With r2SCAN on r2SCAN+rVV10 geometries, we obtain for a surface N atom (bonded to 3 Si, and to W of the adsorbate; 1.5 Å below the adsorbate-free surface's top heavy atom) beside intact adsorbed WF6 on amorphous Si<sub>3</sub>N<sub>4</sub> bearing 4.3 NH<sub>2</sub> groups and 4.3 NH groups per square nanometer (adsorbed at an areal density of 0.86/nm²) (remark: one small patch, and a learned potential made the glass; the surface is metastable, as it has a lower form; partly dissociated, with a bond stretched by over 18%) a Bader charge of N (ground state) of -2.07 e and a Bader charge of N (with the core hole, counting its charge) of -1.64 e.